First-principles data

The reaction S-S + HCl → S-Cl + H-S of one molecule with one S-S bond in GeS2 glass (at one 2.05 Å bond picked for a low transition state, with the attacked S bonded to 1 S and 1 Ge, and the leaving S to 1 S and 1 Ge at an angle of 100° to the bond, with the molecule beside it, before it reacts) was studied in r2SCAN+rVV10 (remark: a learned potential made the glass), where its distance from the attacked S to the leaving S equals 2.05 Å, its distance from the attacked S to the molecule's Cl equals 3.54 Å, its distance from the molecule's Cl to the transferred H equals 1.29 Å and its distance from the leaving S to the transferred H equals 3.00 Å.